Calculated properties

[LAK on r2SCAN geometries] amorphous InGaZnO4 of low density (4.75 g/cm³), O atom (bonded to 1 In and 2 Ga; 2.72 Å from the defect) at an O vacancy (charge 0; the missing O was bonded to 2 In and 1 Ga; nearest metals Ga at 1.6 Å, In at 1.8 Å, In at 2.4 Å, Ga at 3.4 Å and In at 3.6 Å) (remark: such values missed their lab check; a learned potential made the glass): C_Q(¹⁷O) = 5.28 MHz